We ran HSE06 on Hg_Hf in baddeleyite-type HfO2 (net spin 1 μB at charge +1 and 0 μB at charge 0) (remark: such energies were too low in their lab check) and found that its vertical emission energy if radiative (electron capture at charge +1) is 3.41 eV and its vertical photoionization energy (electron release from charge 0) is 5.53 eV.